DFT results

| compound | symmetry | case | functional | remark | result |
|---|---|---|---|---|---|
| La4SiSeS2 | P2/m, no. 10 | - | r2SCAN | - | formation energy -2.0 eV per atom |
| TaRu3Ge2 | P4/mmm, no. 123 | -1.6% uniaxial strain along [001] | LDA | - | density of states within about 0.2 eV of the Fermi level 0.538 states/eV per atom |
| Sr2YNbO6 | C2/m, no. 12 | - | PBEsol | - | mean electron effective mass 0.78 electron masses |
| CaZn2P2 | P-3m1, no. 164 | - | HSE06 | - | theoretical smallest direct gap 1.945 eV |
| ScYPtGa | Amm2, no. 38 | - | HSE06 | - | density of states within about 0.2 eV of the Fermi level 0.495 states/eV per atom; mean Fermi velocity 4.298 10⁵ m/s; shear modulus (Hill average) 34.25 GPa; Young's modulus (Hill average) 90.77 GPa; Poisson's ratio (Hill average) 0.325; longitudinal speed of sound in a polycrystal 4.107 km/s |
| InGa7P8 | R3m, no. 160 | - | PET-OMat-S+D3(BJ) (machine-learned potential) | - | formation energy -0.4 eV per atom |
| Ag2SiS3 | Cc, no. 9 | at 2 GPa | HSE06 | - | theoretical band gap 2.6 eV |
| Pb2SnGeP4 | I-4, no. 82 | on the lattice of Cd2SnGeP4 | LDA | - | density of states within about 0.2 eV of the Fermi level 0.420 states/eV per atom |
| CdHg5S4Te2 | P3m1, no. 156 | +1% uniaxial strain along [11-20] | HISS | - | volume 28 Å³ per atom |
| CsKPdH2 | I4mm | - | r2SCAN | - | static dielectric constant 10 |
| CsRbSbF5 | Amm2, no. 38 | +0.8% biaxial strain in the (100) plane | r2SCAN | - | energy relative to the unstrained cell 0.219 meV/atom; mean in-plane stress, positive in tension 0.215 GPa |
| SnSi2O6 | Ima2, no. 46 | - | optB86b-vdW | doubtful: it includes the strain energy of another functional's geometry | energy of mixing from SiO2 and SnO2 in the Ibam structure 45.32 meV/atom |
| MgGeP2O8 | C2/m | - | revTPSS | - | mean electron effective mass 0.55 electron masses |
| Sc3TaN4 | Cmmm | - | r2SCAN | - | volume 11 Å³ per atom |
| Cd2SnSiP4 | I-42m | - | HSE06 | doubtful | hole mass (harmonic mean over directions) 0.234 m_e |
| Hf2TiRu3Fe3Pb3 | Imm2, no. 44 | - | PBEsol | without LO-TO splitting | highest zone-center phonon frequency 231 cm⁻¹ |
| MgIr4Zn2Ga | P4/mmm, no. 123 | - | optPBE-vdW | - | volume 14 Å³ per atom |
| HfZrSn2O8 | Immm | - | r2SCAN | - | mean electronic relative permittivity 4.248; long-wavelength refractive index (mean over directions) 2.061 |
| LaPdZnGe2 | I-4m2, no. 119 | - | PBEsol | - | resistivity at 300 K 24 μΩ cm |
| infinite-layer SrCuO2 | P4/mmm, no. 123 | +3.6% uniaxial strain along [110] | PBEsol | - | electron-phonon coupling constant λ 0.167; electrons' mean free path at 300 K 16.35 nm |
| PbCl2 | P21/m | - | AM05 | - | lowest optical phonon at the zone centre (negative if imaginary) 38.73 cm⁻¹ |
| In3GaAlSb5 | R3m, no. 160 | +3% shear strain between [0001] and [1-100] | SCAN | - | theoretical band gap 0.0 eV |
| Ba2NF | R-3m, no. 166 | at 6 GPa | evGW0@r²SCAN | - | theoretical band gap 1.7 eV |
| 1T-VSe2 | P-3m1 | +2% uniaxial strain along [0001] | MGGAC | - | net magnetic moment 0.4 μB per atom |